Calculated properties

We ran HSE06 on orthorhombic B4BiAsSb2 in Amm2, orthorhombic (under biaxial strain of -1.6% in the (001) plane) and found that its calculated band gap is 0.9 eV.

We ran SCAN0 on Sr2SH2 in I4/mmm and found that its calculated band gap is 4.6 eV.

We ran HSE06 on tetragonal Y2Pd3ZnSi4 in P-4m2, tetragonal (under biaxial strain of +2% in the (001) plane) and found that its calculated band gap is 0.0 eV.

When tetragonal NaTaF6 (sodium hexafluorotantalate) in P42/mcm, tetragonal is calculated with MGGAC, the calculated band gap is 6.9 eV.